Simulation summary

Ge2RhSe2Te2 in C2/m | rev-vdW-DF2 | mean Rh-site bond distance (CN = 6): 2.589 angstrom
intermetallic Ba4RhAu in C2/m | r2SCAN | mean Rh-site bond distance (CN = 6): 3.078 angstrom
tantalum rhodium telluride (Ta2RhTe6) in C2/m | rVV10 | mean Rh-site bond distance (CN = 6): 2.692 angstrom
Rh2I5Br in Cm | r2SCAN+rVV10 | mean Rh-site bond distance (CN = 6): 2.641 angstrom